Compound, Symmetry, System, Theory, Remark, Result
two-atom system of uncharged Cd and Re in free space, -, "lowest state identified, spin-unrestricted SCF", scalar-relativistic LDA, unlike r2SCAN's, twice the total spin projection (2S_z) at 0.7 Å 1; twice the total spin projection (2S_z) at 0.8 Å 1; twice the total spin projection (2S_z) at 2 Å 3
*NHNH → *NHN + *H over Cu(111), -, -, rev-vdW-DF2, this method missed its lab check, activation energy from the adsorbed reactant 1.19 eV; transition-state energy relative to the gas-phase reactant 0.23 eV
the reaction MoHCp(CO)2* → MoCp(CO)2* + H* on Mo(110), -, -, optB88-vdW//rev-vdW-DF2, the same calculation in rev-vdW-DF2 missed its lab check, activation energy from the adsorbed reactant 0.06 eV
the gas-phase ion-pair formation e⁻ + Zr(O)H → ZrO⁺ + H⁻ + e⁻, -, -, CCSD(T)//ωB97X-D3(BJ), not checked against measurements; some of this molecule's thresholds have a large triples correction, 0 K thermochemical threshold energy 8.85 eV
non-defect In-O bond near the interface of a-InGaZnO4 covered by a-Al2O3, -, "2.0 Å into the amorphous InGaZnO4 from interface 1, total charge 0, reaction: In-O + NH3 → In-NH2 + H-O", RPBE, "one path at one site in one model; the bonds that change differ from those named; an end point may not be fully relaxed; more than one step, with one saddle converged; not checked against measurements", forward reaction barrier 0.96 eV
Li3Pd, Fm-3m, -, PBEsol + Boltzmann transport with electron-phonon scattering, the same calculation in r2SCAN missed its lab check, "intrinsic (phonon-limited) resistivity ρ at 295 K 9.90 uOhm cm; λ_mfp at 295 K, from ρλ/ρ_e-ph 13.1 nm"
Cu substituting for Al at the coincidence interface of Al-terminated θ-CuAl2(001) with Ti(0001), -, "antisite coverage of one per 1.08 nm², surface unit cells matched 3:15, relative rotation 15°, 0.1% and -3.6% strain on Ti", r²SCAN, "not checked against measurements; an idealized interface, with no sites tried inside the Ti; the partner has distorted; may not be fully relaxed; the host has moments that may be an artifact; the interface was relaxed in a higher electronic state; the conductor would break within itself first", "surface segregation energy of an antisite defect in bulk CuAl2 to the CuAl2 fracture surface, negative if bound -0.24 eV"
a shorted capacitor of wurtzite Al0.67Sc0.33N (0001) between Nb-ended NbN(111) electrodes, -, "8 cation planes thick, ordered alloy with zigzag chains of the rarer cation, rock-salt NbN strained to fit the film, abrupt single-domain model, at the interface that the polarization points toward", r2SCAN+rVV10, not checked against measurements; the electrode is strained by up to 5.0%, Sc(film)–Nb(electrode) contacts per unit interface area 10.9 per nm²; length of the shortest contact between scandium in the film and niobium in the electrode 3.04 Å; mean interfacial bond length between film Sc and electrode Nb 3.10 Å
alpha-quartz SiO2, P3_221, "Ge on the Si site next to N on the O site, charge -1, atom: N with 1 Si at 1.63 Å and 1 Ge at 1.72 Å, part of the defect", HSE06 ΔSCF on r2SCAN geometries, such values missed their lab check, N 1s XPS chemical shift vs. N on the O site (q = -1) 0.55 eV
"amorphous multicomponent oxide with In, Ga and Zn cations in a mole ratio of 1:2:1", -, "O atom (bonded to 2 Ga and 1 Zn; 3.95 Å from the defect) at interstitial H (charge -1; as a hydroxyl; nearest metals Ga at 2.4 Å, Zn at 2.5 Å, Zn at 2.5 Å, In at 2.6 Å and Ga at 2.8 Å)", LAK on r2SCAN geometries, "such values missed their lab check; a learned potential made the glass; metals trap two of the electrons, and in HSE06 such forms are almost never as stable as charge +1", ¹⁷O quadrupolar coupling constant C_Q 5.08 MHz
GaRhLi2, F-43m, cell and coordinates from the r²SCAN meta-GGA, HSE, -, average Fermi velocity 9.94 ×10⁵ m/s
CoSi2, Fm-3m, "freestanding (111) thin film (t = 2.45 nm), 24-atomic-layer slab, both surfaces Si-terminated, unrelaxed spacing of 0.77 Å to the subsurface Co layer, T = 300 K, transport along [1-21]", RPBE on rescaled r2SCAN geometries, not checked against measurements, "conductance per unit width in the ballistic limit 24.0 G₀/nm; ballistic conductance normalised to cross-sectional area 0.749 ×10¹⁵ S/m²; ballistic conductance per area normalized to the bulk value 0.939; relative conductivity σ/σ_bulk (constant-τ approximation, same τ for both) 0.764"
gas-phase reaction Mg(OiPr)2 → MgH(OiPr) + Me2CO, -, -, ωB97M-V//PBE0-D3(BJ), not checked against measurements, ΔH(298 K) of reaction 149.2 kJ/mol; G(products) − G(reactants) at 298 K and 1 bar 99 kJ/mol; G(products) − G(reactants) at 500 K and 1 bar 63 kJ/mol; G(products) − G(reactants) at 700 K and 1 bar 27 kJ/mol
tetragonal rutile SnO2, -, "Sn vacancy defect next to the H interstitial, charge -3, C1 but nearly Cs symmetry, local vibrational mode: the highest of 3 found about its light atoms, mainly a stretch of O-H", r²SCAN, further local modes may be missing, mode frequency (harmonic) 3498 cm⁻¹; wavenumber ν̃ in the harmonic approximation for ²H on the defect's H site 2547 cm⁻¹; harmonic wavenumber after ¹⁶O → ¹⁸O isotopic substitution of one oxygen atom 0.98 Å from the defect's hydrogen 3487 cm⁻¹
gaseous InCpMe⁻, -, "singlet, rearranged, anion of: (cyclopentadienyl)(methyl)indium", ωB97X-D3(BJ), -, ZPVE 3.140 eV
amorphous Si3N4 with 4.3 F and 4.3 NH per nm², -, "etch step (*N)2SiF2 + CF4(g) → (*N)SiF3 + *N(CF3) (CF4 breaking the Si-N back bond; once the site has reacted with 1 HF), at the Si that starts bonded to F at 1.58, F at 1.58, N at 1.72 and N at 1.74 Å, whose 1.72 Å bond breaks, 1.16 nm² cell", r2SCAN+rVV10, "its edge-sharing tetrahedra may be unusually reactive; one patch of a glass that a learned potential made; one site of one small amorphous model; the surface is metastable, as it has a lower form", "computed post-reaction thin-slab bandgap (products adsorbed, surface states included) 4.26 eV"